DFT results

Task: estimate the RPBE ΔSCF on r2SCAN+rVV10 geometries result for a surface Pt atom (bonded to 9 Pt, and to C of the adsorbate; 0.1 Å above the adsorbate-free surface's top heavy atom; one of 5 alike) beside the adsorbed product of the step W(CO)5* → W(CO)4* + CO* (earlier: W(CO)6 dissociates at its bond to CO) on bare Pt(111) surface (surface concentration Γ = 0.94 nm⁻²) (remark: its lab check passed, but had no case like this; the program warned about the relaxation's electronic state; the product may have lower forms).
Answer: Pt 4f7/2 binding energy (referenced to the Fermi level, calibrated to one measured line) 71.16 eV and Pt 4f7/2 binding energy shift relative to the substrate peak 0.10 eV